Computed values

compound & space group & system & theory & remark & surface energy σ [J m-2] \\
\hline
Rh3ZrGe2(10-10) surface & #194 & 7.3 Å thick film & MACE-MPA-0 (machine-learned potential) & - & 1.71 \\
Ga4InAs2Sb3(100) surface & #119 & 8.5 Å thick film & TM & doubtful: it includes the strain energy of another functional's geometry & 0.55 \\
PdCo6(11-20) surface & #166 & 6.3 Å thick film & MEAM (force field) & - & 2.11 \\
SmOF (samarium oxide fluoride) & #62 & (001) slab, 6.8 Å thick film & MACE-MPA-0+D3(BJ) (machine-learned potential) & - & 1.12 \\